crystal & method & result \\
\hline
Al(EtCp)Cl adsorbed on Al/Ni-terminated NiAl(110) & rev-vdW-DF2 & shortest Al–Ni bond length between adsorbate and surface 2.44 Å; shortest bond between an Al atom of the adsorbate and an Al atom of the surface 2.83 Å; shortest Cl–Al bond length between adsorbate and surface 2.51 Å; d$_{max}$(C-C) within the adsorbate 1.53 Å; longest Al–C bond in the adsorbed species 2.17 Å; Al–Cl bond distance in the adsorbate 2.31 Å \\
AlH$_2$(N(CH$_3$)$_3$) surface species on Ni(111) & rev-vdW-DF2 & shortest Al–Ni bond length between adsorbate and surface 2.25 Å; shortest H–Ni bond length between adsorbate and surface 1.58 Å; Al–N bond distance in the adsorbate 2.00 Å; C–N bond distance in the adsorbate 1.49 Å; Al–H bond distance in the adsorbate 1.82 Å \\